formula, method, result
Ba3MgNb2O9(01-11)/BaSnO3(100) heterostructure, r2SCAN+rVV10 with HSE06 band edges, barrier height for holes going from Ba3MgNb2O9 to BaSnO3 -0.0500 eV; barrier height for electrons going from BaSnO3 to Ba3MgNb2O9 1.62 eV
F-43m CdTe(100) on P42/mnm MgTa2O6(100), r2SCAN+rVV10, work of separation per unit area 0.422 J/m²; shortest interatomic distance across the interface 2.43 angstrom; interfacial dipole shift -0.155 eV